DFT results

monoclinic hafnium oxide, Zr dopant on a Hf site adjacent to a Sc dopant on a Hf site (ZrHf–ScHf), charge 0, spin 1/2, about C1 symmetry, nucleus: Zr with 7 O at 2.02 to 2.28 Å, part of the defect, 3.77 Å from the atom with the most spin
functional: PBEsol on HSE06 geometries
remark: the isotropic part lacks core polarization
Zr-91 spin-dipolar hyperfine constant A_dip (A∥ = A_iso + 2A_dip): -0.05 MHz

hydroxylated wurtzite ZnO(10-10), with 3.0 terminal OH, 3.0 bridging OH and 3.0 H2O per nm², etch step *Zn + *OH + HF(g) → *Zn-F + H2O(g) (HF turning OH into H2O), simulation box with 1.34 nm² in-plane area
functional: r2SCAN+rVV10
remark: not checked against measurements
barrier height ΔE‡ above the adsorbed pre-reaction complex: 0.12 eV
ΔETS vs. isolated reactants: -0.73 eV
activation energy of the reverse reaction starting from the adsorbed products: 0.35 eV
overall activation energy (maximum energy rise from any state to any later state, desorption included): 0.75 eV

clean TiN(100), ordered monolayer of the carboxylic acid C8H8O2 (R-COOH → RCOO* + ½ H2, R = benzyl), molecular coverage 4.48 nm⁻², 2 per periodic cell
functional: r2SCAN+rVV10 on rev-vdW-DF2 geometries
remark: this kind of calculation missed its lab check; such changes were mostly too negative
change in work function after coating (Δφ): 0.40 eV

InGaZnO4 (space group P2/m), W on In's site next to Zn on Ga's site, Ga and Zn ordered in rows, charge 0, spin 1, on the In site with 6 O at a mean 2.19 Å, about Cs symmetry, nucleus: In with 6 O at 2.14 to 2.24 Å, 3.34 Å from the atom with the most spin, mean of 2 alike
functional: HSE06
remark: sensitive to the k-mesh
quadrupolar coupling constant CQ of ¹¹⁵In: 154 MHz
asymmetry parameter η: 0.61
integrated spin magnetization in the atom's Voronoi volume: 0.017 electrons
Ns↑ − Ns↓ in the atom's PAW sphere: 0.016 electrons
net p-electron spin within the atom's projector augmented-wave sphere: 0.004 electrons
d-orbital spin population in the atom's PAW sphere: 0.001 electrons